First-principles data

With r²SCAN ΔSCF on HSE06 geometries, we obtain for a Si atom (bonded to 1 H at 1.47 Å and 3 O at 1.62 to 1.64 Å; 3.6 Å into the amorphous SiO2 from the interface) in a stack of SiO2 on Si(001) under 1.5% biaxial tension (remark: atoms' shifts narrowly missed their lab check; one small model of the interface; the frozen core made Si's shifts 12% too large in test molecules; includes this model's interface dipole) a ΔBE(Si 2p) vs. the mean in the Si interior of 3.79 eV.

With HSE06 ΔSCF, we obtain for a Si atom (bonded to 4 O at 1.61 to 1.63 Å; 4.8 Å into the amorphous SiO2 from the interface) in a stack of 4H-SiC(11-20) with an overlayer of SiO2 (remark: atoms' shifts narrowly missed their lab check; one small model of the interface; the frozen core made Si's shifts 12% too large in test molecules; includes this model's interface dipole) an EB − ⟨EB⟩ for Si 2p (average taken inside the 4H-SiC) of 2.41 eV.

Calculations on the V_C defect in 4H-SiC (4H polytype, charge -2, on the C site with 4 Si at 1.89 Å, atom: Si with 3 C at 2.14 to 2.16 Å and 3 Si at 2.46 to 2.47 Å, 1.2 Å from the defect) with r²SCAN ΔSCF (remark: such values missed their lab check; the frozen core may make Si's shifts 10 to 20% too large) yield a Si 2p XPS chemical shift vs. the equivalent site in the defect-free crystal of -1.48 eV, a Si 2p XPS chemical shift vs. the mean of all silicon sites in the defect-free crystal of -1.46 eV, a Si 2p initial-state CLS vs. the equivalent site in defect-free bulk of -0.93 eV and a final-state contribution to the Si 2p core-level shift relative to the same site in the perfect crystal of -0.55 eV.

Calculations on C_i–As_Si in diamond cubic Si (charge +1, atom: Si with 1 C at 1.78 Å, 2 Si at 2.32 to 2.45 Å and 1 As at 2.40 Å, 1.8 Å from the defect) with r²SCAN ΔSCF (remark: such values missed their lab check; one k-point can split like atoms by about 0.3 eV; the frozen core may make Si's shifts 10 to 20% too large) yield a Si 2p core-level shift (CLS) referenced to the ideal bulk crystal of 0.91 eV, an initial-state contribution to the Si 2p core-level shift relative to the perfect crystal of 0.83 eV and a final-state contribution to the Si 2p core-level shift relative to the perfect crystal of 0.08 eV.